Calculated properties

Compound	Case	Theory	Remark	Result
a-SiO₂ slab with 4.1 surface OH per nm²	reaction butanal → C4H8O* (in which the surface's O-Si bond parts), A = 1.45 nm² per cell	r2SCAN+rVV10	one patch of a glass that a learned potential made; the slab has a lower form	C–O separation at the saddle point for the bond that forms 1.87 Å; O–Si separation at the saddle point for the bond that forms 1.84 Å; dTS(O–Si) of the bond cleaved in the reaction 1.91 Å; TS imaginary frequency (lower bound) 203 1/cm
Ru(0001) (clean surface)	reaction C2H3O2* → C2H3O* + O* at a full inhibitor layer of acetic acid (bound by AcOH → C2H3O2* + ½ H2; 7.6 per nm²), A = 1.57 nm² per cell	r2SCAN+rVV10	other bonds change too	dTS(C–O) of the bond cleaved in the reaction 1.63 Å; TS imaginary frequency (lower bound) 387 1/cm
hydroxylated m-HfO₂(-111) (2.3 terminal OH nm⁻², 2.3 bridging OH nm⁻²)	reaction O-Hf(C5H5)(NMe2)2* + O3 → O-Hf(C5H5)(NMe2)(NMeCH2-OOOH)* (oxidant's insertion; following O-H* + HfCp(NMe2)3 → O-Hf(C5H5)(NMe2)2* + HNMe2; the grafted Hf is bonded to two O of the surface), A = 1.31 nm² per surface cell	r2SCAN+rVV10	-	R(C-O) in the transition-state geometry, new bond 3.36 Å; R(H-O) in the transition-state geometry, new bond 1.28 Å; d(C–H) at the TS (bond cleaved) 1.30 Å; lower limit of the transition-state imaginary frequency 973 1/cm